DFT results

Q: What does r2SCAN+rVV10 give for the band of the O-H stretch of weakly hydrogen-bonded OH bonded to Si (one mode per cell) at the reacting site before the step O-H* + Hf(NEtMe)4 → O-Hf(NEtMe)3* + HNEtMe on α-cristobalite SiO2(101) slab bearing 4.9 single silanols (≡Si-OH) per square nanometer of surface (supercell cross-section 1.6 nm²) (remark: such values missed their lab check in r2SCAN+rVV10)?
A: The wave number (harmonic) is 3697 1/cm and the harmonic wavenumber after deuteration (H → D) is 2693 1/cm.

Task: estimate the PBEsol result for the band of the rock of BH2 bonded to two Si (mixed with the twist of BH2 bonded to two Si; one mode per cell) at the reacting site after the step B2H6(g) → BH3* + BH3(g) (at the two atoms of one dimer (bare Si and bare Si)) on otherwise H-covered Si(001)-2×1 (2.4 nm² cell) (remark: the product may have lower forms).
Answer: wave number (harmonic) 549 1/cm